Calculated properties

Within TASK, H_i close to the Ge(001)–Al2O3 boundary (0.3 Å into the Ge from interface 2, the lower (001) face of Ge against Al2O3, bonded to 1 O at charge +1, bonded to 1 O at charge -1) (remark: one site in one model; one charge is only metastable; its rebonding leaves an atom further out short of a bond; the same calculation in HSE06 missed its lab check) is found to have a +1/0 trap level above the germanium valence band edge of 2.01 eV.
An O atom (of a hydroxyl; neighbours Ga at 2.00 Å (which has 6 O), In at 2.14 Å (6 O); H at 0.979 Å; 0.98 Å from the defect) at interstitial H (charge +1; as a hydroxyl; nearest metals Ga at 2.5 Å, In at 2.5 Å, Ga at 2.7 Å, In at 2.7 Å and Ga at 3.0 Å) in amorphous In-Ga oxide (In:Ga = 3:1) was studied in r2SCAN with a full core hole (remark: such values missed their lab check; a learned potential made the glass; includes a lasting rearrangement of the glass), where its ΔE_onset (O K-edge XAS, relative to the same atom without the defect) equals 1.59 eV and its shift of the intensity-weighted mean energy of the O K-edge absorption vs. the same atom with the defect absent equals 0.67 eV.
The B_Mg–Ti_Mg center in MgO [Fm-3m] (charge state +1, C1 symmetry) was studied in PBEsol at r2SCAN's lattice, where its average distance between the defect B atom and 3 neighboring O atoms equals 1.416 Å.
Within HSE06 + transition-state theory with a kT/h prefactor, a silicon dangling bond with three oxygen back bonds near the interface between SiO2 and Si(001) (model 3) (3.6 Å into the amorphous SiO2 from interface 2, total charge 0, reaction: Si-H + H2O → Si-OH + H2) (remark: one path at one site in one model; an end point may not be fully relaxed; not checked against measurements) is found to have a decadic logarithm of the forward rate constant in 1/s, corrected for zero-point energy, at 125 °C of -4.8, a decadic logarithm of the forward rate constant in 1/s, corrected for zero-point energy, at 400 °C of 2.7, a common logarithm of the zero-point-corrected back-reaction rate in s⁻¹ at 125 °C of -15.1 and a common logarithm of the zero-point-corrected back-reaction rate in s⁻¹ at 400 °C of -3.4.
Within RPBE//rev-vdW-DF2, the reaction SiH2I2* → SiH2I* + I* on Si-terminated Mo3Si(110) precovered with 8.9 Si per nm² (1.35 nm² cell) (remark: DFT didn't follow the whole path; it binds differently on the clean surface) is found to have a transition-state destabilisation relative to the clean surface, both energies referenced to the gas (positive = less stable) of 1.59 eV.
AlN(0001) with 2.0 × 10¹⁴ HCl/cm² adsorbed on an initial termination of 75% Al–NH2 and 25% Al–NH3 (surface area of 1.00 nm² per cell) was studied in HSE06//r2SCAN+rVV10 (remark: a rebuilt layer, which a real surface needn't reach; the polar slab has an unscreened field), where its VBM of the upper half of the slab vs. vacuum equals -6.32 eV and its CBM of the slab's upper half vs. vacuum equals -1.25 eV.
C on Si's site with added H near the interface of nitrided SiO2 on 4H-SiC(11-20) (interface 1, depth 6.8 Å on the 4H-SiC side) was studied in DFT-HSE06 (remark: one site in one model; the passivant doesn't stay bonded at the defect; this method missed its lab check), where its C-13 Fermi-contact coupling constant of the atom with the highest spin density, charge state 0 equals 102.9 MHz.
Within PBEsol + Landauer transport, substitutional Ru on the Ni site of the Σ9(221)[1-10] symmetric tilt grain boundary in CsCl-type NiAl (4.06 solute atoms/nm²) (remark: the same calculation in r2SCAN missed its lab check on pure metals' clean boundaries; a lower structure may exist; the solute hardly binds there; the solute's site lies off the boundary plane; may not be converged) is found to have an added area-specific resistance vs. the undoped boundary of 0.030 fΩ m², a specific resistance of 1.10 fΩ m², a mean electron reflection probability of 53.9 % and an area-normalised Landauer conductance, G/A of 0.4914 ×10¹⁵ S/m².
an isolated neutral Re–Ir atom pair (lowest electronic state found, relative to the separated-atom limit) was studied in scalar-relativistic CCSD(T) (remark: not checked against measurements; lacks spin-orbit coupling, which matters here), where its two-body interaction energy at 1.1 Å separation equals 178.6 eV, its two-body interaction energy at 1.2 Å separation equals 108.0 eV, its two-body interaction energy at 1.4 Å separation equals 37.46 eV, its two-body interaction energy at 1.5 Å separation equals 20.81 eV, its two-body interaction energy at 1.6 Å separation equals 10.63 eV and its two-body interaction energy at 1.8 Å separation equals 0.910 eV.
Within HSE06 on r2SCAN geometries, a Zn atom (bonded to 4 O; 2.67 Å from the defect) at interstitial H (charge -1; as a hydroxyl; nearest metals Zn at 2.2 Å, Zn at 2.4 Å, Ga at 2.4 Å, Zn at 2.7 Å and Zn at 2.8 Å) in a-In–Ga–Zn–O with cation ratio In:Ga:Zn = 1:3:6 (remark: such values missed their lab check; a learned potential made the glass; metals trap two of the electrons, and in HSE06 such forms are almost never as stable as charge +1; includes a lasting rearrangement of the glass) is found to have a C_Q(⁶⁷Zn) of -16.7 MHz.
Interstitial O (charge 0; 1.8 Å into the amorphous HfO2 from the interface; nearest its centre are O at 0.0 Å, Hf at 2.1 Å and Hf at 2.2 Å) in a stack of bilayer of a-HfO2 on top of a-SiO2 was studied in PBEsol on HSE06 geometries (remark: atoms' shifts narrowly missed their lab check; one small model of the interface; includes a wider rearrangement of the stack; atoms move off their sites), where its defect-induced initial-state ΔEB(O 1s) for one atom at a distance of 2.7 Å from the defect center equals 0.12 eV, its defect-induced initial-state ΔEB(O 1s) for one atom at a distance of 2.8 Å from the defect center equals 0.43 eV, its defect-induced initial-state ΔEB(O 1s) for one atom at a distance of 2.9 Å from the defect center equals 0.09 eV, its defect-induced initial-state ΔEB(O 1s) for one atom at a distance of 3.0 Å from the defect center equals 0.10 eV, its initial-state O 1s BE shift due to the defect for the atom with the 3rd highest of 3 distinct values 3.1 Å from its center equals 0.15 eV and its initial-state contribution to the defect-induced O 1s binding-energy shift ΔEB of an individual atom 3.1 Å from the defect center (algebraically 2nd highest of 3 distinct shifts at that distance) equals 0.35 eV.
diffusion of Al along the Σ9 (221)[1-10] symmetric tilt grain boundary of fcc Cu was studied in DFT-PBEsol (remark: the same calculation in r2SCAN missed its lab check), where its ΔE_seg (reference: most stable solute site in bulk Cu, negative = segregation favored) equals -0.05 eV.
Within DFT-PBEsol, a 3-atom Sb cluster on monolayer 1T-SnS2 (lowest form found, unreacted with the surface) (remark: the same calculation in r2SCAN+rVV10 missed its lab check) is found to have a cluster binding energy per atom vs. separated adatoms on the surface (positive = bound) of 0.92 eV, an energy to remove one atom from the cluster as an isolated adatom of 1.74 eV and a mean adsorption energy per atom relative to free atoms (positive = exothermic) of 2.47 eV.
The Li_Ga–Mg_Ga center in hexagonal GaN (μ_tot(q = 0) = 1 μB, μ_tot(q = -1) = 2 μB, q = -1 in a metastable atomic configuration) was studied in DFT-HSE06 (remark: such barriers missed their lab check, and real ones can be far lower), where its electron capture barrier Eb (classical, CCD, initial charge state q = 0) equals 0.08 eV.
Within DFT-r2SCAN, interstitial S in CoSi [P213] (most stable site, S next to 3 Co and 2 Si, host Si displaced off the lattice sites) is found to have a lowest of the three local vibrational mode energies of S (host atoms fixed) of 45 meV, a second-lowest of the three local vibrational mode energies of S (host atoms fixed) of 59 meV and a highest S vibrational frequency ħω in the rigid-lattice approximation of 66 meV.
Within PBE0-D3(BJ)//ωB97X-D3(BJ), the gas-phase ion-pair formation e⁻ + TaCl4(hfac) → TaCl4⁺ + hfac⁻ + e⁻ (hfac: hexafluoroacetylacetonato) (remark: not checked against measurements) is found to have a thermodynamic threshold (T = 0 K) of 7.30 eV.